Simulation summary

* clean ruthenium (0001) surface, reaction Hf(OtBu)4 → Hf(OtBu)3* + OtBu* (Hf(OtBu)4 = tetrakis(tert-butoxo)hafnium) at a full inhibitor layer of acetylacetone (enol) (bound by Hacac → C5H7O2* + ½ H2; 2.5 per nm²), less one molecule per cell,, A = 1.57 nm² per cell: rev-vdW-DF2//r²SCAN+rVV10 (remark: not checked against measurements; from a constrained structure, not a true saddle) transition-state energy relative to the separated reactants 0.44 eV, surface reaction barrier starting from the adsorbed state 1.50 eV, shift of the transition-state energy by the inhibitor, inhibited less uninhibited surface, each at its best site 2.10 eV
* amorphous SiO2 with 4.1 OH/nm², reaction O-H* + Mo(cht)(CO)3 → O-Mo(CO)3(cht·H)* (Mo(cht)(CO)3 = tricarbonyl(cycloheptatriene)molybdenum) at a full inhibitor layer of (dimethylamino)trimethylsilane (bound by SiMe3(NMe2) + H* → SiC3H9* + C2H7N; 2.8 per nm²), A = 1.45 nm² per cell: r²SCAN+rVV10 (remark: not checked against measurements; from a constrained structure, not a true saddle; one patch of a glass that a learned potential made; the slab has a lower form; the true top may be higher) transition-state energy relative to the separated reactants 1.78 eV, surface reaction barrier starting from the adsorbed state 2.40 eV, shift of the transition-state energy by the inhibitor, inhibited less uninhibited surface, each at its best site 1.73 eV
* β-Si3N4(0001) with surface group densities of 6.0 nm⁻² (OH) and 6.0 nm⁻² (NH), reaction O-[C4H12NSi]* + Ru(EtCp)2 → O-Ru(EtCp)* + [C4H12NSi]EtCp (Ru(EtCp)2 = bis(ethylcyclopentadienyl)ruthenium) at a full inhibitor layer of bis(dimethylamino)dimethylsilane (bound by SiMe2(NMe2)2 + H* → SiC4H12N* + C2H7N; 2.0 per nm²), A = 1.50 nm² per cell: rev-vdW-DF2//r²SCAN+rVV10 (remark: not checked against measurements; from a constrained structure, not a true saddle; the slab has a lower form) transition-state energy relative to the separated reactants 7.75 eV, surface reaction barrier starting from the adsorbed state 8.28 eV